Within TPSSh, KCsSb₂STe₂Se (P1, No. 1) (remark: doubtful: it includes the strain energy of another functional's geometry) is found to have a mixing enthalpy with respect to P1 K₂Sb₂STe₂Se and P1 Cs₂Sb₂STe₂Se of -8.944 meV atom⁻¹.